{"formula": "4H-SiC", "case": "B substitutional on Si, 4H, hexagonal silicon site, -1 charge state, defect density 1e20 cm⁻³, electron-phonon scattering neglected", "xc": "HSE06 (partly with r2SCAN force constants) + T-matrix and Boltzmann transport", "remark": "the same calculation in r2SCAN missed its lab check on dopants that give free carriers", "mean phonon-defect scattering rate from the mass change alone (2 THz) [ns⁻¹]": 0.026, "mean phonon-defect scattering rate from the mass change alone (3 THz) [ns⁻¹]": 0.13, "mean phonon-defect scattering rate from the mass change alone (4 THz) [ns⁻¹]": 0.41, "mean phonon-defect scattering rate from the mass change alone (6 THz) [ns⁻¹]": 2.2, "mean phonon-defect scattering rate from the mass change alone (8 THz) [ns⁻¹]": 8.2, "mean phonon-defect scattering rate from the mass change alone (12 THz) [ns⁻¹]": 58}